DFT results

formula & space group & functional & magnetic moment [Bohr magnetons per atom] \\
\hline
Cs2YbInI6 & Fm-3m & r2SCAN+rVV10 & 0.00 \\
Nb2V3Si4 & #14 & r²SCAN & 0.00 \\
Pu6VO12 & P-1 & r2SCAN+U & 1.53 \\
Na2CuPuCl8 & #2 & r2SCAN+rVV10 & 0.25 \\